DFT results

gaseous WH2F⁺ (triplet, cation of: fluorodihydridotungsten) was studied in ωB97X-D3(BJ), where its Hirshfeld charge on W equals 1.08 e, its net charge on each H atom from Hirshfeld population analysis equals -0.02 e, its Hirshfeld charge on F equals -0.05 e, its Hirshfeld spin population ρ_spin(W) equals 1.99, its Hirshfeld N_α − N_β for each H atom equals 0.01 and its Hirshfeld spin population ρ_spin(F) equals 0.00.
NH3 adsorbed on bare θ-TaN(0001), ending in Ta (coverage 1.12 per nm², intact) was studied in RPBE (remark: the same calculation in r2SCAN+rVV10 missed its lab check; the surface is metastable, as it has a lower form), where its adsorption energy, defined as E(adsorbate/surface) − E(surface) − E(free adsorbate) equals -0.81 eV.
Within r²SCAN, an O atom (bonded to 4 Zn; 1.99 Å from the defect) at interstitial H (charge -1; as a hydroxyl; nearest metals Zn at 2.3 Å, Zn at 2.4 Å, Ga at 2.5 Å, Zn at 2.5 Å and Zn at 2.6 Å) in amorphous ternary oxide containing gallium and zinc in a mole ratio of 1 to 5 (remark: such values missed their lab check; a learned potential made the glass; it may ionize in a larger cell; metals trap two of the electrons, and in HSE06 such forms are almost never as stable as charge +1; includes a lasting rearrangement of the glass) is found to have a ¹⁷O quadrupole coupling constant (C_Q) of -1.61 MHz and an asymmetry parameter η of the electric field gradient tensor of 0.70.
An O vacancy (charge +1; the missing O was bonded to 2 Ga and 1 Zn; nearest metals Ga at 1.8 Å, Zn at 2.1 Å, Ga at 2.5 Å, In at 3.4 Å and In at 3.7 Å) in a-InGaZnO₄ (low density, 5.24 g/cc) was studied in HSE06 (remark: not checked against measurements; a learned potential made the glass), where its energy of charge state q minus the mean energy of states q−1 and q+1 (q is never stable when positive) equals 0.31 eV.
Within PBE0-D3(BJ)//ωB97X-D3(BJ), the gas-phase dissociation GaMe2(NiPr2) → GaMe(NiPr2) + CH3 (remark: not checked against measurements) is found to have a ΔE_diss(0 K) of 3.17 eV.
The fluorine-nitrogen pair (F_O–N_O) in monoclinic Ga₂O₃ (charge +1, spin 1/2, on the O site with 3 Ga at a mean 1.91 Å and the O site with 3 Ga at a mean 1.87 Å, about C1 symmetry, nucleus: O with 3 Ga at 1.84 to 1.97 Å, 2.69 Å from the atom with the most spin) was studied in r²SCAN on HSE06 geometries (remark: in a test radical the isotropic part was over 25% off the all-electron value), where its a_iso(¹⁷O) equals -22.7 MHz and its anisotropic ¹⁷O hyperfine coupling constant b (A∥ = a + 2b) equals -10.5 MHz.
Within PBEsol + non-self-consistent spin-orbit coupling on rescaled r²SCAN geometries, a substrate-free layer, 0.84 nm thick, parallel to the (101̄0) plane of MoP in P6̄m2, No. 187 (6-atomic-layer slab with inequivalent surfaces, ordered H overlayer adsorbed on the P-terminated top at a coverage of 9.7 atoms nm⁻², current in the [12̄10] direction at 300 K) (remark: not checked against measurements) is found to have a ballistic conductance per unit width at E − E_F = -0.2 eV of 6.09 G₀/nm, a ballistic conductance per unit width at E − E_F = -0.1 eV of 6.23 G₀/nm, a ballistic conductance per unit width at E − E_F = +0.1 eV of 7.91 G₀/nm and a ballistic conductance per unit width at E − E_F = +0.2 eV of 7.05 G₀/nm.
The carbon-hydrogen pair (Cᵢ–Hᵢ) in Si (charge 0, spin 1/2, about C1 symmetry, nucleus: Si with 1 C at 1.91 Å and 3 Si at 2.32 to 2.44 Å, 2.77 Å from the atom with the most spin) was studied in HSE06 (remark: the isotropic part lacks core polarization), where its smallest-magnitude principal value of the ²⁹Si hyperfine tensor equals -39.7 MHz, its middle principal silicon-29 HFC value by magnitude equals -40.8 MHz and its largest-magnitude principal value of the ²⁹Si hyperfine tensor equals -43.2 MHz.